Task: estimate the r²SCAN+rVV10 result for one Li atom on free-standing 1L 1H-MoS2 with a 21.8°-misoriented 5-7 tilt boundary with Mo-Mo bonds (at the transition state for passing through).
Answer: magnitude of z relative to the sheet midplane 0.00 Å, Bader effective charge of Li, positive for electron loss 0.80 e, Li magnetic moment (Hirshfeld) 0.02 Bohr magnetons, net magnetic moment (spin) 1 Bohr magnetons, shortest Li–S interatomic distance 2.23 Å and shortest Li–Mo interatomic distance 2.33 Å

Task: estimate the r²SCAN+rVV10 result for one Hf atom on defect-free freestanding single-layer 1H-WSe2 (at the transition state for passing through) (remark: the highest hop lies on one face, not in the crossing).
Answer: magnitude of z relative to the sheet midplane 3.08 Å, Bader effective charge of Hf, positive for electron loss 1.11 e, Hf magnetic moment (Hirshfeld) 1.36 Bohr magnetons, net magnetic moment (spin) 2 Bohr magnetons, shortest Hf–Se interatomic distance 2.48 Å and shortest Hf–W interatomic distance 3.07 Å

Task: estimate the r²SCAN+rVV10 result for one Pt atom on free-standing graphene with a six-atom hole (one ring) whose 6 rim atoms each carry one H (where it lands) (remark: this method missed its lab check).
Answer: magnitude of z relative to the sheet midplane 2.04 Å

Q: What does rev-vdW-DF2 give for one Y atom on a free-standing 1H-TaS2 sheet with an isolated Ta vacancy (at its deepest site)?
A: The magnitude of z relative to the sheet midplane is 0.29 Å, the Bader effective charge of Y, positive for electron loss is 1.78 e, the Y magnetic moment (Hirshfeld) is 0.00 Bohr magnetons, the net magnetic moment (spin) is 0 Bohr magnetons, the shortest Y–S interatomic distance is 2.60 Å and the shortest Y–Ta interatomic distance is 3.43 Å.

Task: estimate the r²SCAN+rVV10 result for one Cu atom on suspended single-layer 1H-MoSe2 with two vertically aligned Se vacancies, one per face (at the transition state for passing through).
Answer: magnitude of z relative to the sheet midplane 0.00 Å, Bader effective charge of Cu, positive for electron loss -0.49 e, Cu magnetic moment (Hirshfeld) 0.02 Bohr magnetons, net magnetic moment (spin) 1 Bohr magnetons, shortest Cu–Mo interatomic distance 2.22 Å and deformation energy, E_def, of the 2D sheet 2.84 eV

Task: estimate the r²SCAN+rVV10 result for single Sn adatom on suspended graphene with a 555-777 divacancy (3 pentagons, 3 heptagons) (at the transition state for passing through).
Answer: magnitude of z relative to the sheet midplane 0.03 Å, Bader effective charge of Sn, positive for electron loss 1.67 e, Sn magnetic moment (Hirshfeld) 0.00 Bohr magnetons, net magnetic moment (spin) 0 Bohr magnetons, shortest Sn–C interatomic distance 2.01 Å and deformation energy, E_def, of the 2D sheet 10.26 eV

Task: estimate the r²SCAN+rVV10 result for Ag adatom on free-standing DV-graphene with 4 rim C atoms exchanged for O (where it lands) (remark: this method missed its lab check).
Answer: magnitude of z relative to the sheet midplane 2.31 Å

Task: estimate the r²SCAN+rVV10 result for Li single atom on freestanding graphene with a one-hexagon pore whose 6 edge atoms are singly passivated by F (where it lands) (remark: this method missed its lab check).
Answer: magnitude of z relative to the sheet midplane 0.01 Å

Q: What does r²SCAN+rVV10 give for a single Mn adatom on suspended graphene with one C vacancy, biaxially stretched by 4% (where it lands) (remark: this method missed its lab check)?
A: The magnitude of z relative to the sheet midplane is 0.88 Å.

Task: estimate the r²SCAN+rVV10 result for Mg single atom on pristine InSe monolayer, free-standing (at its deepest site).
Answer: magnitude of z relative to the sheet midplane 2.04 Å, Bader effective charge of Mg, positive for electron loss 1.61 e, Mg magnetic moment (Hirshfeld) 0.00 Bohr magnetons, net magnetic moment (spin) 0 Bohr magnetons, shortest Mg–Se interatomic distance 2.46 Å and shortest Mg–In interatomic distance 2.87 Å

Task: estimate the r²SCAN+rVV10 result for an Ni adatom on free-standing bicrystalline graphene with a pentagon-heptagon tilt boundary, θ = 21.8° (at the transition state for passing through).
Answer: magnitude of z relative to the sheet midplane 0.13 Å, Bader effective charge of Ni, positive for electron loss 0.59 e, Ni magnetic moment (Hirshfeld) 0.00 Bohr magnetons, net magnetic moment (spin) 0 Bohr magnetons, shortest Ni–C interatomic distance 1.65 Å and deformation energy, E_def, of the 2D sheet 5.77 eV

Q: What does r²SCAN+rVV10 give for one Cl atom on free-standing graphene with a six-atom hole (one ring) whose 6 rim atoms each carry one H (at the transition state for passing through)?
A: The separation from the middle plane of the host sheet is 0.00 Å, the Bader net charge Q_Cl is -0.66 e, the magnetic moment in the PAW sphere of Cl is 0.00 μB, the minimum Cl(guest)–H(sheet) distance is 1.99 Å, the maximum atomic displacement in the sheet is 1.03 Å and the membrane deformation energy is 0.52 eV.

Q: What does r²SCAN+rVV10 give for lone V atom on a substrate-free pristine 1T-PtS2 single layer (at the transition state for passing through)?
A: The magnitude of z relative to the sheet midplane is 0.01 Å, the Bader effective charge of V, positive for electron loss is 1.51 e, the V magnetic moment (Hirshfeld) is 1.02 Bohr magnetons, the net magnetic moment (spin) is 1 Bohr magnetons, the shortest V–S interatomic distance is 2.22 Å and the shortest V–Pt interatomic distance is 2.34 Å.

Q: What does rev-vdW-DF2 give for one Ta atom on suspended single-layer 1H-TaS2 with two vertically aligned S vacancies, one per face (at the transition state for passing through)?
A: The magnitude of z relative to the sheet midplane is 0.62 Å, the Bader effective charge of Ta, positive for electron loss is 0.78 e, the Ta magnetic moment (Hirshfeld) is 0.00 Bohr magnetons, the net magnetic moment (spin) is 0 Bohr magnetons, the shortest Ta–S interatomic distance is 2.49 Å and the nearest-neighbor Ta-Ta distance is 2.62 Å.

Task: estimate the r²SCAN+rVV10 result for one Cr atom on free-standing monolayer 1H-WSe2 with two neighbouring empty Se columns (where it lands) (remark: this method missed its lab check).
Answer: magnitude of z relative to the sheet midplane 2.04 Å

Q: What does r²SCAN+rVV10 give for lone Al atom on a substrate-free pristine 1T-HfS2 single layer (at the transition state for passing through)?
A: The magnitude of z relative to the sheet midplane is 0.00 Å, the Bader effective charge of Al, positive for electron loss is 2.29 e, the shortest Al–S interatomic distance is 2.19 Å, the shortest Al–Hf interatomic distance is 2.55 Å and the deformation energy, E_def, of the 2D sheet is 6.85 eV.

Task: estimate the r²SCAN+rVV10 result for one hydrogen atom on suspended graphene containing a single carbon vacancy (where it lands).
Answer: separation from the middle plane of the host sheet 1.02 Å, Bader net charge Q_H 0.08 e, magnetic moment in the PAW sphere of H 0.00 μB, minimum H(guest)–C(sheet) distance 1.07 Å, maximum atomic displacement in the sheet 0.77 Å and net spin moment 1 Bohr magnetons

Q: What does r²SCAN+rVV10 give for Ti single atom on freestanding graphene with a one-hexagon pore whose 6 edge atoms are singly passivated by H (where it lands) (remark: this method missed its lab check)?
A: The magnitude of z relative to the sheet midplane is 1.73 Å.

Q: What does r²SCAN+rVV10 give for one Fe atom on free-standing 1L 1H-MoS2 with a 21.8°-misoriented 5-7 tilt boundary with S-S bonds (at its deepest site)?
A: The magnitude of z relative to the sheet midplane is 0.00 Å, the Bader effective charge of Fe, positive for electron loss is 0.62 e, the Fe magnetic moment (Hirshfeld) is 1.98 Bohr magnetons, the net magnetic moment (spin) is 2 Bohr magnetons, the shortest Fe–S interatomic distance is 2.19 Å and the shortest Fe–Mo interatomic distance is 2.64 Å.

Q: What does r²SCAN+rVV10 give for one Mo atom on unsupported monolayer h-BN with a hole formed by removing one N and its three neighbours, its 6 rim atoms replaced with O (at the transition state for passing through) (remark: the top is a crossing of two electronic states)?
A: The magnitude of z relative to the sheet midplane is 0.33 Å, the Bader effective charge of Mo, positive for electron loss is 0.45 e, the Mo magnetic moment (Hirshfeld) is 4.09 Bohr magnetons, the net magnetic moment (spin) is 4 Bohr magnetons, the shortest Mo–O interatomic distance is 2.58 Å and the shortest Mo–B interatomic distance is 2.98 Å.

Task: estimate the r²SCAN+rVV10 result for single K atom on freestanding monolayer 1H-WS2 with one W and its six coordinating S atoms removed (at the transition state for passing through).
Answer: magnitude of z relative to the sheet midplane 0.00 Å, Bader effective charge of K, positive for electron loss 0.68 e, K magnetic moment (Hirshfeld) 0.02 Bohr magnetons, net magnetic moment (spin) 1 Bohr magnetons, shortest K–W interatomic distance 3.16 Å and deformation energy, E_def, of the 2D sheet 0.21 eV

Q: What does r²SCAN+rVV10 give for an isolated Sb adatom on free-standing graphene containing a Stone-Wales defect (where it lands) (remark: this method missed its lab check)?
A: The magnitude of z relative to the sheet midplane is 2.42 Å.

Task: estimate the r²SCAN+rVV10 result for one Ca atom on defect-free freestanding single-layer 1H-MoS2 (where it lands) (remark: this method missed its lab check).
Answer: magnitude of z relative to the sheet midplane 3.49 Å

Task: estimate the r²SCAN+rVV10 result for an isolated Cs adatom on free-standing graphene containing a Stone-Wales defect (at the transition state for passing through) (remark: the atom heals the defect).
Answer: magnitude of z relative to the sheet midplane 0.06 Å, Bader effective charge of Cs, positive for electron loss 0.85 e, Cs magnetic moment (Hirshfeld) 0.01 Bohr magnetons, net magnetic moment (spin) 1 Bohr magnetons, shortest Cs–C interatomic distance 2.38 Å and deformation energy, E_def, of the 2D sheet 11.68 eV

Q: What does r²SCAN+rVV10 give for single Ir atom on freestanding monolayer h-BN with one B vacancy (where it lands) (remark: this method missed its lab check)?
A: The magnitude of z relative to the sheet midplane is 1.23 Å.

Task: estimate the r²SCAN+rVV10 result for Cu single atom + V_S(top) + V_S(bottom), nearest pair, in free-standing 1T-SnS2 monolayer (where it lands) (remark: this method missed its lab check).
Answer: magnitude of z relative to the sheet midplane 1.86 Å

Task: estimate the r²SCAN+rVV10 result for isolated Hf atom on suspended pristine bilayer SiO2 (hexagonal) (at the transition state for passing through).
Answer: magnitude of z relative to the sheet midplane 0.05 Å, Bader effective charge of Hf, positive for electron loss 1.32 e, Hf magnetic moment (Hirshfeld) 0.02 Bohr magnetons, net magnetic moment (spin) 0 Bohr magnetons, shortest Hf–O interatomic distance 1.94 Å and shortest Hf–Si interatomic distance 2.53 Å

Q: What does r²SCAN+rVV10 give for one Mo atom on free-standing single-layer 1H-MoS2 with 2 S vacancies at nearest separation across the two faces, at +2% (tensile) biaxial strain (at the transition state for passing through)?
A: The magnitude of z relative to the sheet midplane is 0.39 Å, the Bader effective charge of Mo, positive for electron loss is 0.25 e, the Mo magnetic moment (Hirshfeld) is 0.00 Bohr magnetons, the net magnetic moment (spin) is 0 Bohr magnetons, the nearest-neighbor Mo-Mo distance is 2.21 Å and the shortest Mo–S interatomic distance is 2.71 Å.

Q: What does r²SCAN+rVV10 give for a single Cd atom on freestanding graphene with a double vacancy (where it lands) (remark: this method missed its lab check)?
A: The magnitude of z relative to the sheet midplane is 2.65 Å.

Task: estimate the r²SCAN+rVV10 result for an isolated Pb adatom on free-standing graphene containing a Stone-Wales defect (where it lands) (remark: this method missed its lab check).
Answer: magnitude of z relative to the sheet midplane 2.48 Å

Task: estimate the r²SCAN+rVV10 result for single Zn atom on freestanding monolayer h-BN with one B vacancy (where it lands) (remark: this method missed its lab check).
Answer: magnitude of z relative to the sheet midplane 0.99 Å

Task: estimate the r²SCAN+rVV10 result for Na single atom + V_S(top) + V_S(bottom), nearest pair, in free-standing 1T-SnS2 monolayer (at the transition state for passing through).
Answer: magnitude of z relative to the sheet midplane 2.20 Å, Bader effective charge of Na, positive for electron loss 0.88 e, Na magnetic moment (Hirshfeld) 0.07 Bohr magnetons, net magnetic moment (spin) 1 Bohr magnetons, shortest Na–S interatomic distance 2.78 Å and shortest Na–Sn interatomic distance 3.19 Å